formula, space group, case, functional, result
wurtzite gallium nitride, "P6_3mc, no. 186", Fe_{Ga}-As_{N} associate, hybrid DFT (HSE06), M_tot (q = +2) 3 μ_B; M_tot (q = +1) 4 μ_B; M_tot (q = 0) 5 μ_B; M_tot (q = -1) 4 μ_B
PZT 50/50 (Pb2ZrTiO6), "Cm, no. 8", "(010) face, half a layer of O termination above Pb2ZrTiO2, from the bulk band edges", DFT (r2SCAN), valence band maximum below the vacuum level 6.43 eV
Zr0.25Mg0.75, "P6_3/mmc, no. 194", random-alloy phase, DFT (r2SCAN), average Zr–Zr nearest-neighbor distance 3.06 Å; average Zr–Mg bond length 3.20 Å; average Mg–Mg nearest-neighbor distance 3.17 Å
vanadium monoselenide (VSe), "P6_3/mmc, no. 194", "(11-20) face, Se termination above V, from the bulk band edges", hybrid DFT (HSE06), electron affinity (EA) 2.95 eV